Simulation summary

crystal & space group & system & theory & E_surf [J/m2] \\
\hline
Sc5HfZn6 & Cmmm & (010) surface, 20.9 Å film & r²SCAN & 1.49 \\